PBE0 predicts that Mg<sub>8</sub>O<sub>32</sub>P<sub>8</sub>PrSr<sub>3</sub> (P3) (remark: 4f moments left out; the magnetic order is undecided) has a maximum local magnetic moment of 0.10 μB and a saturation magnetic polarisation J<sub>s</sub> of 0.02 T. DFT-r2SCAN predicts that Ni in an interstitial position in Hf<sub>5</sub>Si<sub>4</sub> (P4<sub>1</sub>2<sub>1</sub>2) has a binding energy E<sub>b</sub> of one inserted Ni atom of -1.11 eV, a volume occupied by a single inserted Ni atom of 13.5 Å³ and a change in the cell's net magnetic moment due to a single nickel interstitial of 0.00 μB. r2SCAN+rVV10 predicts that As<sub>2</sub>Mg (I4<sub>1</sub>22) has a volume per atom of 23.9 Å³/atom. r2SCAN+rVV10 gives Tb10In3Sb3 (P-62m) a B<sub>0</sub> of 66 GPa. DFT-r2SCAN predicts that Co<sub>2</sub>Ir (P-3m1) has a volume per atom of 12.2 Å³/atom. G0W0 with spin-orbit coupling predicts that Li2CdTiO4 (I-42m) has a calculated energy band gap of 5.08 eV. r2SCAN+rVV10 gives Cu<sub>2</sub>NiZn<sub>5</sub> (I4/mmm) a B<sub>0</sub> of 140 GPa. r2SCAN+rVV10 gives the wurtzite InSb (10-10) surface an ionization potential of 4.73 eV. Experiment gives InSb (F-43m) an ionisation energy of 4.77 eV (photothreshold). r2SCAN+rVV10 gives In<sub>2</sub>O<sub>2</sub>Y<sub>5</sub> (Imma) a magnetization M of 0.00 μB/atom. DFT-HSE06 predicts that NASICON NaO<sub>12</sub>P<sub>3</sub>Ti<sub>2</sub> (no spin) has a volume per atom of 12.7 Å³/atom. RPBE gives the NbOsTa<sub>2</sub> (110) surface (Fm-3m) a ΔE<sub>ads</sub>(CO) at the RPBE level of -2.08 eV. DFT-r2SCAN gives inverse Heusler AlCoFe<sub>2</sub> a volume per atom of 11.7 Å³/atom. DFT-HSE06 gives Al<sub>2</sub>InP<sub>3</sub> (Cc) a calculated energy band gap of 2.32 eV. DFT-r2SCAN predicts that SrNi2Ge2 (I4/mmm) has a density ρ of 6.53 g/cm3, a signed distance to the hull of all other phases (positive above) of -16 meV/atom, a cohesive energy of 4.28 eV per atom and a Fermi-level density of states of 0.59 per eV per atom. DFT-r2SCAN gives the double perovskite MoNiO<sub>6</sub>Sr<sub>2</sub> (001) surface (I4/m) (on: cation) an adsorption energy E<sub>ads</sub> of NH<sub>3</sub> on a surface metal or metalloid cation of -1.15 eV. RPBE predicts that the (122) surface of Mo3Mn3B4 (Amm2) (remark: on the MoB side of (122), next to B, Mn and Mo) has a RPBE dissociative adsorption energy of N<sub>2</sub> (adjacent fragments) of -1.62 eV.